HfO2 (Pca21), Al on Hf's site next to Si on Hf's site, charge -3, C1 symmetry; HSE06 at r²SCAN's lattice; mean distance from Si to 3 O neighbours (for the defect's Si): 1.700 Å; bond length Al-O (the shortest at the defect): 1.805 Å